Ca2Pd4GaAl3 (P-4m2) by r²SCAN → unscreened intraband plasma energy 5.33 eV, lowest principal unscreened plasma frequency 4.05 eV, energy of the lowest plasmon mode 11.42 eV, Q_LSP (−ε′/ε″) at 633 nm 1.3, solar absorptance αs (opaque) 25 %, visible transmittance T_vis at a film thickness of 10 nm 37 %
Pd3Se8 (R-3) by r²SCAN → unscreened intraband plasma energy 2.87 eV, lowest principal unscreened plasma frequency 2.77 eV, energy of the lowest plasmon mode 20.64 eV, solar absorptance αs (opaque) 51 %, visible transmittance T_vis at a film thickness of 10 nm 37 %, width of the photon-energy range with hyperbolic dispersion 0.00 eV
Ag5ZnGa2 (Pbam, #55) by r²SCAN → unscreened intraband plasma energy 7.83 eV, lowest principal unscreened plasma frequency 7.73 eV, energy of the lowest plasmon mode 9.80 eV, Q_LSP (−ε′/ε″) at 633 nm 3.1, solar absorptance αs (opaque) 16 %, visible transmittance T_vis at a film thickness of 10 nm 37 %
ScZr2Co3 (P4/mmm, #123) by r²SCAN → unscreened intraband plasma energy 4.18 eV, lowest principal unscreened plasma frequency 3.74 eV, energy of the lowest plasmon mode 14.26 eV, solar absorptance αs (opaque) 50 %, visible transmittance T_vis at a film thickness of 10 nm 24 %, width of the photon-energy range with hyperbolic dispersion 0.00 eV